Simulation summary

r²SCAN+rVV10 predicts that KZrPS5 (C2/m) has a conduction-band effective mass of 1.60 mₑ. r²SCAN+rVV10 predicts that Ag2CdSiTeSe3 (Cm) has a conduction-band effective mass of 0.13 mₑ. r²SCAN+rVV10 predicts that C₁₁H₁₀Cl₂CuIN₂S₂ (P-1, No. 2) has a conduction-band effective mass of 39.00 mₑ. r²SCAN+U predicts that iron(II) molybdate (C2, No. 5) has a conduction-band effective mass of 2.50 mₑ. r²SCAN+rVV10 predicts that Sr₂OTe (Cmcm, No. 63) has a conduction-band effective mass of 0.40 mₑ. DFT (r2SCAN) gives PtLaO₃ (C2/m, No. 12) a conduction-band effective mass of 1.10 mₑ. r²SCAN+rVV10 gives PdH2Br6 (C2/c) a conduction-band effective mass of 1.20 mₑ. r²SCAN+rVV10 predicts that (C₁₂H₁₀O₄N₂)Cl₂ (C2, No. 5) has a conduction-band effective mass of 6.90 mₑ. r²SCAN+U gives Cs2TlNi2F7 (I4/mmm) a conduction-band effective mass of 3.20 mₑ. HSE06 + spin-orbit coupling predicts that CdHgSe₂ (R3m, No. 160) has a conduction-band effective mass of 0.05 mₑ. DFT (r2SCAN) gives SnPdF₆ (R-3, No. 148) a conduction-band effective mass of 9.80 mₑ. DFT (r2SCAN) gives Cm₂SnS₅ (Pbam, No. 55) a conduction-band effective mass of 0.24 mₑ.